Computed values

LDA run on GePtY (Pnma), species: N2, one step: N2 finished: exothermicity of the N₂ uptake reaction = 3.10 eV per molecule, first-step N₂ uptake by mass = 2.0 %